Calculated properties

Task: estimate the RPBE//r²SCAN+rVV10 result for the reaction O-AlMe(OiPr)* → O-AlHMe* + Me2C=O (β-hydride elimination; following O-H* + AlMe2(OiPr) → O-AlMe(OiPr)* + CH4; the grafted Al is bonded to one O and one OH of the surface) on α-cristobalite SiO2(101) with 4.9 single Si-OH groups per nm² (1.63 nm² simulation cell) (remark: not checked against measurements; a higher saddle may lie on the way).
Answer: activation barrier 2.11 eV, reverse barrier (from the adsorbed products) 0.57 eV and overall barrier (largest rise from any state to a later one, desorption included) 2.11 eV